r2SCAN+rVV10 run on Ac1 S4 Tl5 (C2/m) finished: hole mass (along b) = 0.22 m_e, hole mass (normal to the ab plane) = 0.33 m_e, hole mass (along a) = 2.3 m_e
r2SCAN+rVV10 run on Br4 Cl2 Np1 Rb2 (C2/m) finished: sizes of spin moments (with spin-orbit coupling, Np) = 2.72 μB, net spin moment (with spin-orbit coupling) = 2.88 μB per formula unit
r2SCAN+rVV10 shifted to the HSE06 gap run on Ag1 B1 Ba1 Se3 (C2/m) finished: refractive index at long wavelengths = 2.50, electronic permittivity = 6.25, refractive index at 589 nm = 2.75, birefringence at long wavelengths = 0.273, birefringence at 589 nm = 0.531, onset of direct absorption at 1 per μm = 1.85 eV
r2SCAN run on Ag2 Ca6 Pd1 (Immm) finished: states at the Fermi level per eV per atom of its element (Ca 3d) = 0.54, states at the Fermi level per eV per atom of its element (Pd 4d) = 0.092, states at the Fermi level per eV per atom of its element (Ag 4d) = 0.027
r2SCAN run on As4 Mo1 Ta4 (I4/m) finished: volume = 18.2 Å³ per atom
r2SCAN+rVV10 run on Cs2 S8 U3 (C2/m) finished: mean Bader basin volume (Cs) = 39.2 Å³, mean Bader basin volume (U) = 19.1 Å³, mean Bader basin volume (S) = 34.3 Å³
r2SCAN run on Fe3 Ir1 (P4/mmm) (remark: metallic, and in good metals electrons carry most of the heat) finished: bulk over shear modulus = 2.20, longitudinal sound speed = 5.45 km/s, transverse sound speed = 2.90 km/s, mean sound speed = 3.24 km/s, Debye temperature = 413 K, minimum lattice thermal conductivity = 1.2 W/(m K)
r2SCAN run on In3 La1 Sr2 (Cmmm) finished: mean Bader charge (Sr) = 1.28 e, mean Bader charge (La) = 1.22 e, mean Bader charge (In) = -1.26 e